Computed values

At the r2SCAN+rVV10 level, a freestanding (100)-oriented ZrO$_2$ thin film 8 cation layers thick, cut from the ferroelectric orthorhombic Pca2_1 phase (c-axis polarization, 2 H$_2$O added to each side of the slab, in-plane cell area 26 Å²) (remark: not checked against measurements) shows an effective coordination number (ECN) in cation layer 1 from the surface, top and bottom averaged of 6.5, an effective coordination number (ECN) in cation layer 2 from the surface, top and bottom averaged of 6.6, an effective coordination number (ECN) in cation layer 3 from the surface, top and bottom averaged of 6.7 and an effective coordination number (ECN) in cation layer 4 from the surface, top and bottom averaged of 6.7.

At the r2SCAN+rVV10 level, a freestanding (011)-oriented HfO$_2$ thin film 8 cation layers thick, cut from the ferroelectric orthorhombic Pca2_1 phase (polar axis ∥ c, 1 (3 O → 2 N)/37 Å² per face) (remark: not checked against measurements) shows an eff. coordination no., cation layer 1 from the positive-polarization side of 4.8, an eff. coordination no., cation layer 2 from the positive-polarization side of 6.4, an eff. coordination no., cation layer 3 from the positive-polarization side of 6.4, an eff. coordination no., cation layer 4 from the positive-polarization side of 6.6, an eff. coordination no., cation layer 5 from the positive-polarization side of 6.6 and an eff. coordination no., cation layer 6 from the positive-polarization side of 6.4.